Calculated properties

Task: estimate the harmonic transition-state theory on r2SCAN+rVV10//rev-vdW-DF2 result for the reaction Ta(CH3)3(NH3)Cl2* → Ta(CH3)3Cl2* + NH3* on N-terminated ε-TaN(10-11) (remark: the same calculation in rev-vdW-DF2 missed its lab check on barriers).
Answer: log10 of the forward rate constant in s⁻¹ (200 °C) 9.2, log10 of the forward rate constant in s⁻¹ (300 °C) 10.3, log10 of the forward rate constant in s⁻¹ (400 °C) 11.0 and log10 of the backward rate constant in s⁻¹ (300 °C, per site at unit coverages) -1.4

Task: estimate the HSE06 on r2SCAN geometries result for an O atom (bonded to 4 Zn at 1.94 to 2.06 Å) (the lower in coupling of 2 such) in amorphous Ga-Zn mixed oxide with a molar Ga-to-Zn ratio of 1:5 (no defects, quench #4) (remark: such values missed their lab check; a learned potential made the glass; the sign means little, as η is near 1).
Answer: quadrupole coupling C_Q of ¹⁷O -3.05 MHz

Task: estimate the r2SCAN+rVV10 result for the band of the twist of SiH2 bonded to Cl and Ge (one mode per cell) at the reacting site after the step SiH3Cl(g) → SiH2Cl* + H* (at neighbouring atoms of two dimers in one row (bare Si and bare Ge)) on bare silicon (001) surface with a 2×1 reconstruction (computational cell 2.4 nm² in area) (remark: the product may have lower forms).
Answer: harmonic wavenumber 676 cm-1 and harmonic wavenumber with D in place of H 487 cm-1

Q: What does optB88-vdW//rev-vdW-DF2 give for the reaction Si2H6* → SiH3SiH2* + H* on Si-terminated tetragonal MoSi2(112) precovered with 3.6 (Cp) per nm² (1.65 nm² cell) (remark: not checked against measurements; the search may have missed a lower arrangement of the layer)?
A: The reaction energy (each species adsorbed separately) is 0.15 eV.

Task: estimate the rev-vdW-DF2 result for an ordered monolayer of the phosphonic acid C11H23O3P (R-PO(OH)2 → RPO3H* + H*, R = undec-10-enyl, H* on a surface anion) on adsorbate-free AlN(10-10) (grafting density 3.24 molecules/nm², 1 per simulation cell) (remark: protons moved, so the layer isn't quite the equation's product).
Answer: number of gauche bonds in the tails 0 per cell, mean number of bonds to the surface 2 per molecule and mean bond length from the molecule's O to the surface's Al 1.75 Å

Task: estimate the transition-state theory on HSE06-D3(BJ)//r2SCAN+rVV10 result for the etch step H(g) → H (on its neighbour O), with none of the surface's bonds parted, though O-Si is stretched to 2.3 Å (the first reaction of H• near the Si-O back bond of (*O)2(*S)SiF; S in place of one of the site's O neighbours) on silanol-terminated alpha-cristobalite SiO2 (101) surface, 4.9 OH nm⁻², all single silanols (periodic surface cell, 1.63 nm² in area) (remark: this method missed its lab check on barriers; another bond may react more easily; semilocal DFT tends to lower or remove radicals' barriers).
Answer: log10 of the rate of crossing the barrier in s⁻¹ (from the gas at 1 Torr, per free site, 25 °C) -22.6, log10 of the rate of crossing the barrier in s⁻¹ (from the gas at 1 Torr, per free site, 250 °C) -10.8 and log10 of the rate of crossing the barrier in s⁻¹ (from the gas at 1 Torr, per free site, 600 °C) -4.4

Q: What does rev-vdW-DF2 give for the conversion of surface-bound N2H4 to surface-bound NH2NH and one H adatom on Rh(211) with acac preadsorbed at an areal density of 1.7 nm⁻² (1.78 nm² cell, acac: acetylacetonate) (remark: not checked against measurements)?
A: The reaction energy (each species adsorbed separately) is -0.14 eV.

Task: estimate the rev-vdW-DF2 result for the bond-breaking step HCHO* → HCO* + hydrogen adatom on ruthenium (0001) with a preadsorbed CO density of 9.8 nm⁻² (slab area 1.02 × 10⁻¹⁴ cm² per cell) (remark: this method missed its lab check on clean surfaces' barriers; any barrier to entering the layer is left out).
Answer: energy of the transition state relative to the gas-phase reactant -0.77 eV

Task: estimate the HSE06 on r2SCAN geometries result for a metal with a share of the trapped electrons at interstitial H (charge -1; with two electrons trapped on metals) in amorphous Ga2O3 (remark: such values missed their lab check; a learned potential made the glass; some sites may ionize in a larger cell; most sites include a lasting rearrangement of the glass).
Answer: size of the quadrupole coupling C_Q of ⁷¹Ga (mean over 60 sites where that is Ga) 26.5 MHz, size of the quadrupole coupling C_Q of ⁷¹Ga (lowest of 60 sites where that is Ga) 9.9 MHz, size of the quadrupole coupling C_Q of ⁷¹Ga (highest of 60 sites where that is Ga) 47.7 MHz, scatter (1σ) of the size of the quadrupole coupling C_Q of ⁷¹Ga (over 60 sites where that is Ga) 6.5 MHz, size of the quadrupole coupling C_Q of ⁷¹Ga (mean over the 45 sites where it's bonded to 3 O) 26.7 MHz and size of the quadrupole coupling C_Q of ⁷¹Ga (mean over the 14 sites where it's bonded to 4 O) 24.1 MHz

Task: estimate the DD-PBE0 on HSE06 geometries result for a substitutional Zn impurity at the Ga site complexed with a substitutional Li impurity at the Ga site in wurtzite gallium mononitride (charge -1, spin 1, about Cs symmetry, nucleus: N with 3 Ga at 1.95 Å and 1 Li at 2.28 Å, with the most spin).
Answer: isotropic ¹⁴N hyperfine coupling a 11.7 MHz, axial ¹⁴N hyperfine coupling b (A∥ = a + 2b) 17.1 MHz, quadrupole coupling eQVzz/h of ¹⁴N 4.02 MHz and net spin on the atom (in its Voronoi cell) 0.731 electrons

Task: estimate the r2SCAN+rVV10//rev-vdW-DF2 result for CH3CH(CH3)NC(CH2)NCH(CH3)CH3* → CH3CH(CH3)NC(CH2)NC(CH3)CH3* + H* on Al/Cu-terminated η2-CuAl(001) (axes b < c < a) (remark: not checked against measurements).
Answer: reaction energy (each species adsorbed separately) 0.84 eV

Task: estimate the rev-vdW-DF2 on r2SCAN+rVV10 geometries result for one Cl2 molecule in SiO2 (amorphous, Si:OH = 6:1, model formula Si36O75H6) (at one cell's bottleneck, in a ring of 10 Si and 10 O atoms, centred 1.65 Å from the nearest atom of the undisturbed glass, closest contact Cl to H 2.58 Å) (remark: not checked against measurements; the glass is a bond-switching model).
Answer: barrier to permeation (highest point of the easiest path through the glass, relative to the free gas) 1.35 eV and barrier to diffusion (highest point of the easiest path through the glass, relative to the lowest site) 1.90 eV

Task: estimate the DD-r2SCAN result for interstitial F in bixbyite In2O3 (Ia-3) (net spin 1 μB at charge 0 and 0 μB at charge -1) (remark: one vibration describes it poorly; such barriers missed their lab check, and real ones can be far lower).
Answer: classical capture barrier from the configuration-coordinate curves (electron capture at charge 0) 0.01 eV

Q: What does DFT (r2SCAN) give for a Ga atom (bonded to 4 O; 3.52 Å from the defect) at interstitial H (charge +1; as a hydroxyl; nearest metals Ga at 2.3 Å, Ga at 2.5 Å, In at 2.8 Å, Ga at 2.8 Å and In at 3.3 Å) in amorphous In-Ga mixed oxide with a molar In-to-Ga ratio of 1:5 (remark: such values missed their lab check; a learned potential made the glass; includes a lasting rearrangement of the glass)?
A: The quadrupole coupling C_Q of ⁷¹Ga is 17.7 MHz and the field-gradient asymmetry η is 0.79.

Task: estimate the harmonic transition-state theory on RPBE//rev-vdW-DF2 result for the reaction Ni(CH2CHCH2)(Cp)* → Ni(CH2CHCH)(Cp)* + H* on Ni/Si-terminated NiSi(111) precovered with 7.8 Ni per nm² (slab area 1.16 × 10⁻¹⁴ cm² per cell) (remark: the barrier may be far too high, as the path may not begin at the reactant's lowest pose; may be too fast, as any rise to the separated fragments isn't counted).
Answer: log10 of the reaction probability per collision from the gas (300 °C) 0.0

Q: What does rev-vdW-DF2 give for the band of the Hf-O stretch of OH bonded to two Hf (mixed with the antisymmetric Hf-O stretch of O bonded to four Hf; antisymmetric Hf-O stretch of O bonded to C and two Hf; one mode per cell) at the reacting site after the step O-H* + Hf(OMe)4 → O-Hf(OMe)3* + MeOH on hydroxylated monoclinic HfO2(-111), with 2.3 terminal OH and 2.3 bridging OH per nm² (1.3 nm² cell) (remark: not checked against measurements; the product may have lower forms; less sure, as it couples to atoms that were held)?
A: The infrared intensity (per cell, field normal to the surface) is 13 km/mol.

Q: What does ωB97M-V/C-PCM//B3LYP-D4 give for the aqueous cleavage of the Si-O bond of Si(OH)3-OH by OH⁻ with N(CH3)4⁺ (microsolvated by 3 additional H2O, c(preassociated etchant) = 1 mol/L, associative path) (remark: this method missed its lab check)?
A: The Gibbs energy of the reactant complex relative to the separated reactants (25 °C) is -23.9 kJ/mol, the Gibbs energy of the first transition state relative to the separated reactants (Si-O forms, 25 °C) is 21.6 kJ/mol, the Gibbs energy of the intermediate relative to the separated reactants (adduct, 25 °C) is -4.9 kJ/mol, the Gibbs energy of the second transition state relative to the separated reactants (Si-O breaks, 25 °C) is 24.4 kJ/mol and the Gibbs energy of the product complex relative to the separated reactants (25 °C) is -29.4 kJ/mol.

Task: estimate the HSE06-D3(BJ)//r2SCAN+rVV10 result for the ligand transfer F* + AlCl(CH3)2 → Cl* + AlF(CH3)2, which hands Cl to a top In atom (originally bonded to 6 F; already with 2 Cl in place of as many F) on InF3 surface with (01-12) orientation (periodic surface cell, 1.17 nm² in area) (remark: not checked against measurements).
Answer: adsorption energy before reaction (negative if bound) -2.20 eV

Q: What does DFT (r2SCAN) give for Cr on Ti's site in TiSi2 (Cmcm)?
A: The Bader charge of Cr is 0.66 e, the magnetic moment of Cr is 2.17 μB, the relaxation volume is -2.7 Å³ and the shortest Cr-Si distance is 2.55 Å.

Task: estimate the PBEsol on r2SCAN+rVV10 geometries result for anatase TiO2 with 1 Lu for Ti and 1 Ta for Ti in 16 formula units (lowest arrangement found, stress-free, space group Pm, the ideal anatase cell's axes a ≤ b) (remark: not checked against measurements).
Answer: mean Born effective charge of Ta along a 7.15 e, mean Born effective charge of Ta along b 5.89 e, mean Born effective charge of Ta along c 6.85 e, mean Born effective charge of O along a -3.17 e, mean Born effective charge of O along b -3.16 e and mean Born effective charge of O along c -2.77 e

Q: What does LAK on r2SCAN geometries give for an O atom (of a hydroxyl; neighbours In at 2.19 Å (which has 6 O), In at 2.26 Å (7 O), In at 2.26 Å (5 O); H at 0.977 Å; 0.98 Å from the defect) at interstitial H (charge -1; as a hydroxyl; nearest metals In at 2.4 Å, Ga at 2.6 Å, In at 2.6 Å, In at 2.7 Å and In at 2.8 Å) in amorphous In-Ga mixed oxide with a molar In-to-Ga ratio of 3:1 (remark: such values missed their lab check; a learned potential made the glass; it may ionize in a larger cell; metals trap two of the electrons, and in HSE06 such forms are almost never as stable as charge +1)?
A: The quadrupole coupling C_Q of ¹⁷O is -5.59 MHz and the field-gradient asymmetry η is 0.62.

Task: estimate the r2SCAN-D4//ωB97X-D3(BJ) result for the reactant complex of the gas-phase reaction MoCp2 + B(OH)(OSiH3)2 → MoH(OB(OSiH3)2)Cp2 (triplet; second reactant: a molecular model of boron's hydroxyl; surface modeled: silica) (remark: not checked against measurements).
Answer: enthalpy at 298 K relative to the separated reactants -30.6 kJ/mol

Task: estimate the DFT (r2SCAN) result for a single Y impurity in carbon-doped silicon oxide (SiCOH) with 25% CH2 bridging (q = +3, ensemble mean over amorphous models, lowest-energy site in each) (remark: this method missed its lab check; the glass is a bond-switching model).
Answer: distance from Y to its nearest atom 2.28 Å

Q: What does HISS give for C substituting for O, with H added, near the a-HfO2/a-InGaZn4O7 interface (0.2 Å deep in a-HfO2, measured from interface 1) (remark: one site in one model; its depth differs with its charge; not checked against measurements)?
A: The binding energy (positive if bound) relative to a free H atom (charge -1 before and after) is 3.80 eV.